Simulation summary

LDA run on Ti2V2CN3 [R-3m, #166] (remark: doubtful: it includes the strain energy of another functional's geometry) finished: ΔHf = -1.5 eV/atom
GW (G0W0 from r²SCAN) run on indium pyrosilicate [C2/m, #12], Ta_In defect, 1 in 6 finished: computed largest Eg near the Fermi energy = 2.761 eV, computed occupied-unoccupied gap = 2.344 eV
r2SCAN run on (001) Mg2LaY2 surface [Cmcm, #63], 8.2 Å film finished: specific surface energy = 0.9 J/m²
PBEsol run on La4Ge2As [I-42d, #122], Sb_As defect, 1 in 4 finished: energy of substitution = 0.5 eV